| Formula | Theory | E − E_initial [eV] |
|---|---|---|
| Si: silicon with 1 Li and 1 H added, and 1 Si removed, in charge state −2, structure a3d10f | r2SCAN meta-GGA | -0.69 |